Computed values

Formula	System	Method	Remark	Fermi level above the conduction band edge [eV]
Pmc21 MgZnO2 doped with 1.3×10^21 cm^-3 Al on Mg sites (6.25% substitution)	atomically ordered alloy, neutral dopants on a regular lattice, r2SCAN cell of the dopant-free crystal, SOC off	LAK on r2SCAN geometries	not checked against measurements	1.076